Calculated properties

Compound  Space group  Theory  Result
Zn₂ScLa  P4/mmm  PET-OMAD-S (machine-learned potential)  arithmetic mean of the Voigt and Reuss shear moduli 21.63 GPa; polycrystalline Young's modulus (Hill) 58.03 GPa; elastic modulus C11 66.96 GPa; elastic modulus C12 56.19 GPa; elastic modulus C13 54.76 GPa; elastic modulus C33 89.72 GPa
Ni₂SnSeS₂  C2/m  SevenNet-l3i5 (machine-learned potential)  arithmetic mean of the Voigt and Reuss shear moduli 18.14 GPa; polycrystalline Young's modulus (Hill) 47.10 GPa; highest Γ-point phonon frequency of the simulation cell 322.7 cm-1; ΔH_mix relative to SnNi₂Se₃ (P-3m1) and SnNi₂S₃ (P-3m1) -4.029 meV/atom; VRH Poisson's ratio 0.298; v_L (polycrystal) 3.397 km/s
Au₂Cu₂Pd  C2/m  EAM (force field)  arithmetic mean of the Voigt and Reuss shear moduli 35.23 GPa; polycrystalline Young's modulus (Hill) 97.91 GPa; highest Γ-point phonon frequency of the simulation cell 183.6 cm-1; ΔH_mix relative to PdCu₄ (I4/m) and PdAu₄ (I4/m) -84.66 meV/atom; VRH Poisson's ratio 0.390; v_L (polycrystal) 3.692 km/s
Al₃Ga₂BSb₂As₄  Cm  MACE-MPA-0 (machine-learned potential)  arithmetic mean of the Voigt and Reuss shear moduli 28.59 GPa; polycrystalline Young's modulus (Hill) 74.82 GPa; highest Γ-point phonon frequency of the simulation cell 428.5 cm-1; ΔH_mix relative to Ga₂Al₃BAs₆ (Cm) and Ga₂Al₃BSb₆ (Cm) 39.32 meV/atom; VRH Poisson's ratio 0.308; empirical-model Hv 4.317 GPa
Rb₂TeCl₄I₂  I4/m  DFT (LDA)  arithmetic mean of the Voigt and Reuss shear moduli 8.46 GPa; polycrystalline Young's modulus (Hill) 22.76 GPa; elastic modulus C11 34.89 GPa; elastic modulus C12 12.40 GPa; elastic modulus C13 22.95 GPa; elastic modulus C33 41.22 GPa
Co₂Fe₇  P-3m1  DFT (PBEsol)  arithmetic mean of the Voigt and Reuss shear moduli 107.2 GPa; polycrystalline Young's modulus (Hill) 275.4 GPa; elastic modulus C11 381.5 GPa; elastic modulus C12 145.4 GPa; elastic modulus C13 118.4 GPa; elastic modulus C33 383.6 GPa
W₂V₂B₃C  Cm  PET-OMAD-S (machine-learned potential)  arithmetic mean of the Voigt and Reuss shear moduli 195.4 GPa; polycrystalline Young's modulus (Hill) 484.0 GPa; highest Γ-point phonon frequency of the simulation cell 717.7 cm-1; VRH Poisson's ratio 0.238; v_L (polycrystal) 7.080 km/s; S-wave velocity of the polycrystalline material 4.149 km/s
Rh₃CoMg₄Si₂  Amm2  MACE-MPA-0 (machine-learned potential)  arithmetic mean of the Voigt and Reuss shear moduli 38.80 GPa; polycrystalline Young's modulus (Hill) 103.9 GPa; highest Γ-point phonon frequency of the simulation cell 377.2 cm-1; ΔH_mix relative to Mg₂Co₂Si (P4/mbm) and Mg₂Rh₂Si (P4/mbm) 0.113 meV/atom; VRH Poisson's ratio 0.339; v_L (polycrystal) 5.357 km/s
PtNiTa₅Ti  Pmm2  EAM (force field)  arithmetic mean of the Voigt and Reuss shear moduli 39.05 GPa; polycrystalline Young's modulus (Hill) 107.5 GPa; highest Γ-point phonon frequency of the simulation cell 346.2 cm-1; ΔH_mix relative to TiTa₅Pt₂ (P-4m2) and TiTa₅Ni₂ (P-4m2) 5.250 meV/atom; VRH Poisson's ratio 0.377; v_L (polycrystal) 3.694 km/s
Pb₂SiGeO₆  Fm-3m  vdW-DF3-opt2  arithmetic mean of the Voigt and Reuss shear moduli 116.7 GPa; polycrystalline Young's modulus (Hill) 290.2 GPa; highest Γ-point phonon frequency of the simulation cell 726.9 cm-1; ΔH_mix relative to PbSiO₃ (Pm-3m) and PbGeO₃ (Pm-3m) -6.455 meV/atom; VRH Poisson's ratio 0.243; v_L (polycrystal) 6.084 km/s
BaCa4Zn  P4/mmm  PET-OMAD-S (machine-learned potential)  arithmetic mean of the Voigt and Reuss shear moduli 11.11 GPa; polycrystalline Young's modulus (Hill) 27.67 GPa; elastic modulus C11 38.82 GPa; elastic modulus C12 4.00 GPa; elastic modulus C13 12.45 GPa; elastic modulus C33 27.44 GPa
Sn₅S₈Se₂  C2/m  PET-MAD-S 1.6+D3(BJ) (machine-learned potential)  arithmetic mean of the Voigt and Reuss shear moduli 20.90 GPa; polycrystalline Young's modulus (Hill) 52.90 GPa; VRH Poisson's ratio 0.265
GaRhFeRu  F-43m  SevenNet-0 (machine-learned potential)  arithmetic mean of the Voigt and Reuss shear moduli 23.31 GPa; polycrystalline Young's modulus (Hill) 67.36 GPa; elastic modulus C11 213.5 GPa; elastic modulus C12 197.8 GPa; elastic modulus C44 46.40 GPa; VRH Poisson's ratio 0.445
Ga₄InP₄As  R3m  PET-OMat-S+D3(BJ) (machine-learned potential)  arithmetic mean of the Voigt and Reuss shear moduli 41.25 GPa; polycrystalline Young's modulus (Hill) 104.4 GPa; elastic modulus C11 136.2 GPa; elastic modulus C12 46.74 GPa; elastic modulus C13 37.96 GPa; elastic modulus C33 151.3 GPa
RuSr₂H₆  Fm-3m  DFT (PBEsol)  arithmetic mean of the Voigt and Reuss shear moduli 33.51 GPa; polycrystalline Young's modulus (Hill) 82.89 GPa; elastic modulus C11 107.3 GPa; elastic modulus C12 25.06 GPa; elastic modulus C44 29.22 GPa; VRH Poisson's ratio 0.237
MgPb2S2Se  P-3m1  SevenNet-l3i5 (machine-learned potential)  arithmetic mean of the Voigt and Reuss shear moduli 25.46 GPa; polycrystalline Young's modulus (Hill) 66.43 GPa; elastic modulus C11 80.72 GPa; elastic modulus C12 41.48 GPa; elastic modulus C13 43.10 GPa; elastic modulus C33 94.20 GPa
Ag₄Pt₄ScY₃  Cm  PET-MAD-S 1.6 (machine-learned potential)  arithmetic mean of the Voigt and Reuss shear moduli 37.71 GPa; polycrystalline Young's modulus (Hill) 101.1 GPa; highest Γ-point phonon frequency of the simulation cell 189.1 cm-1; VRH Poisson's ratio 0.340; v_L (polycrystal) 3.818 km/s; S-wave velocity of the polycrystalline material 1.879 km/s
Mg₃Se₂Te  Cc  PET-OMat-S (machine-learned potential)  arithmetic mean of the Voigt and Reuss shear moduli 13.86 GPa; polycrystalline Young's modulus (Hill) 37.23 GPa; VRH Poisson's ratio 0.343; v_L (polycrystal) 4.137 km/s; S-wave velocity of the polycrystalline material 2.023 km/s; Debye characteristic temperature from elastic data 219.5 K
AlRu₅Ti₄  P4/mmm  PET-MAD-S 1.6 (machine-learned potential)  arithmetic mean of the Voigt and Reuss shear moduli 100.2 GPa; polycrystalline Young's modulus (Hill) 252.1 GPa; elastic modulus C11 387.3 GPa; elastic modulus C12 73.06 GPa; elastic modulus C13 63.09 GPa; elastic modulus C33 389.8 GPa
CdZn₃Pt₂Pd₆  I4mm  PET-OMat-S (machine-learned potential)  arithmetic mean of the Voigt and Reuss shear moduli 50.62 GPa; polycrystalline Young's modulus (Hill) 136.7 GPa; highest Γ-point phonon frequency of the simulation cell 209.6 cm-1; VRH Poisson's ratio 0.350; v_L (polycrystal) 4.255 km/s; S-wave velocity of the polycrystalline material 2.044 km/s
Pt₂NiCoZr₄  Pm  MACE-MPA-0 (machine-learned potential)  arithmetic mean of the Voigt and Reuss shear moduli 39.61 GPa; polycrystalline Young's modulus (Hill) 108.7 GPa; highest Γ-point phonon frequency of the simulation cell 189.6 cm-1; ΔH_mix relative to Zr₂CoPt (Pmc21) and Zr₂NiPt (Pmc21) -2.972 meV/atom; VRH Poisson's ratio 0.372; v_L (polycrystal) 4.407 km/s
CrTl₂NaCl₆  P-3m1  DFT (PBEsol)  arithmetic mean of the Voigt and Reuss shear moduli 6.67 GPa; polycrystalline Young's modulus (Hill) 16.56 GPa; elastic modulus C11 26.86 GPa; elastic modulus C12 9.06 GPa; elastic modulus C13 0.98 GPa; elastic modulus C33 22.37 GPa
Hg₂MgTe₃  Cc  PET-OMat-S+D3(BJ) (machine-learned potential)  arithmetic mean of the Voigt and Reuss shear moduli 11.80 GPa; polycrystalline Young's modulus (Hill) 32.09 GPa; VRH Poisson's ratio 0.360; v_L (polycrystal) 2.877 km/s; S-wave velocity of the polycrystalline material 1.347 km/s; Debye characteristic temperature from elastic data 138.8 K
RuCr₃V₄  Pmmm  SevenNet-l3i5 (machine-learned potential)  arithmetic mean of the Voigt and Reuss shear moduli 60.07 GPa; polycrystalline Young's modulus (Hill) 166.0 GPa; VRH Poisson's ratio 0.382; v_L (polycrystal) 6.479 km/s; S-wave velocity of the polycrystalline material 2.831 km/s; Debye characteristic temperature from elastic data 407.3 K
SnGe3Si3C  Pm  SevenNet-l3i5 (machine-learned potential)  arithmetic mean of the Voigt and Reuss shear moduli 32.12 GPa; polycrystalline Young's modulus (Hill) 84.12 GPa; highest Γ-point phonon frequency of the simulation cell 712.5 cm-1; ΔH_mix relative to Ge₄Si₃C (R3m) and Sn₄Si₃C (R3m) -14.58 meV/atom; VRH Poisson's ratio 0.309; empirical-model Hv 4.851 GPa
PtIr₈  I4/mmm  MACE-MPA-0 (machine-learned potential)  arithmetic mean of the Voigt and Reuss shear moduli 199.0 GPa; polycrystalline Young's modulus (Hill) 513.9 GPa; elastic modulus C11 681.8 GPa; elastic modulus C12 244.6 GPa; elastic modulus C13 298.9 GPa; elastic modulus C33 645.9 GPa
Pb₂AlNaO₆  R3  DFT (PBEsol)  arithmetic mean of the Voigt and Reuss shear moduli 60.79 GPa; polycrystalline Young's modulus (Hill) 154.8 GPa; elastic modulus C11 213.7 GPa; elastic modulus C12 96.34 GPa; elastic modulus C13 62.29 GPa; elastic modulus C33 170.7 GPa
SnAuPdSb  P3m1  SevenNet-l3i5 (machine-learned potential)  arithmetic mean of the Voigt and Reuss shear moduli 15.48 GPa; polycrystalline Young's modulus (Hill) 43.82 GPa; elastic modulus C11 103.7 GPa; elastic modulus C12 79.95 GPa; elastic modulus C13 71.22 GPa; elastic modulus C33 126.2 GPa
IrFe₂  C2/m  MACE-MPA-0 (machine-learned potential)  arithmetic mean of the Voigt and Reuss shear moduli 73.81 GPa; polycrystalline Young's modulus (Hill) 194.6 GPa; VRH Poisson's ratio 0.319; v_L (polycrystal) 4.598 km/s; S-wave velocity of the polycrystalline material 2.373 km/s; Debye characteristic temperature from elastic data 337.9 K
Zn₂Hg₂CdS₅  R3m  Stillinger-Weber (force field)  arithmetic mean of the Voigt and Reuss shear moduli 31.42 GPa; polycrystalline Young's modulus (Hill) 83.45 GPa; elastic modulus C11 128.1 GPa; elastic modulus C12 59.32 GPa; elastic modulus C13 55.89 GPa; elastic modulus C33 128.9 GPa
SrCuLuSe₃  Cmcm  DFT (r2SCAN)  arithmetic mean of the Voigt and Reuss shear moduli 19.39 GPa; polycrystalline Young's modulus (Hill) 51.95 GPa; VRH Poisson's ratio 0.340; v_L (polycrystal) 3.493 km/s; S-wave velocity of the polycrystalline material 1.720 km/s; Debye characteristic temperature from elastic data 199.9 K
HgCaSrAs₂  Cmc2₁  DFT (PBEsol)  arithmetic mean of the Voigt and Reuss shear moduli 29.27 GPa; polycrystalline Young's modulus (Hill) 72.62 GPa; VRH Poisson's ratio 0.240; v_L (polycrystal) 3.725 km/s; S-wave velocity of the polycrystalline material 2.177 km/s